{"compound": "LiAg3W2O8", "space_group": "Pnnm", "method": "r²SCAN+U", "density [g/cm³]": 7.64, "energy above competing phases [meV/atom]": 7}